First-principles data

| Formula | System | Theory | Remark | ΔE_B(Ni 2p3/2) relative to the substrate line [eV] |
|---|---|---|---|---|
| clean NiSi(010) (Pnma setting, b the shortest axis) | surface Ni atom (bonded to 5 Si, and to Mo of the adsorbate; level with the adsorbate-free surface's top heavy atom) beside reacted Mo(CO)6 (split into C5MoO5 (on Ni and Si) and CO (on Ni)), coverage 0.89 × 10¹⁴ cm⁻² | RPBE ΔSCF on r2SCAN+rVV10 geometries | its lab check passed, but had no case like this; the thin slab distorts; the surface is metastable, as it has a lower form; other products may be lower | -0.92 |